First-principles data

formula & space group & case & method & result \\
\hline
Ga$_4$Pt$_{13}$Y$_6$ & #229 & - & rMS-RPBEl & N(E) within ~0.4 eV of E$_F$ 0.353 states/eV per atom \\
SnGe$_7$ & #44 & - & DFT-LDA & N(E) within ~0.4 eV of E$_F$ 0.088 states/eV per atom \\
MgV4O10 & Amm2 & Cr substituting for V (8-fold site), 25% Cr & GGA-PBEsol & N(E) within ~0.4 eV of E$_F$ 0.246 states/eV per atom; electron spin polarization in an energy window around E$_F$ 35.66 %; net spin magnetisation per cell 2.217 Bohr magnetons; maximum local spin moment 0.632 Bohr magnetons \\
Ir$_2$Gd$_2$O$_7$ & #227 & neutral Ir vacancy defect, 44 atoms per supercell & r²SCAN & N(E) within ~0.4 eV of E$_F$ 0.250 states/eV per atom; electron spin polarization in an energy window around E$_F$ -36.06 %; net spin magnetisation per cell 64.35 Bohr magnetons; maximum local spin moment 6.921 Bohr magnetons \\
Sc2BiO & P4/nmm & neutral O interstitial, 32-atom cell & r²SCAN & N(E) within ~0.4 eV of E$_F$ 0.384 states/eV per atom \\
V2Sn2SSe7 & Cm & P substituting for Se (site 5 of 7), 14.3% P & rVV10 & N(E) within ~0.4 eV of E$_F$ 0.654 states/eV per atom; electron spin polarization in an energy window around E$_F$ 13.40 %; net spin magnetisation per cell 0.775 Bohr magnetons; maximum local spin moment 0.969 Bohr magnetons \\
Ga$_3$PdPt$_4$La$_2$ & #21 & Sn replacing Ga (8-fold site), sublattice concentration 1/9 & HSE & N(E) within ~0.4 eV of E$_F$ 0.369 states/eV per atom \\
NbTaHf & #156 & Ti replacing Nb, sublattice concentration 1/9 & HSE & N(E) within ~0.4 eV of E$_F$ 0.928 states/eV per atom \\